{"compound": "Ca₃Pt₂Ag", "space_group": "No. 123", "method": "r2SCAN meta-GGA", "N_3d(E_F) of Ca in states/(eV·Ca atom)": 0.21, "N_5d(E_F) of Pt in states/(eV·Pt atom)": 0.084, "N_4d(E_F) of Ag in states/(eV·Ag atom)": 0.021}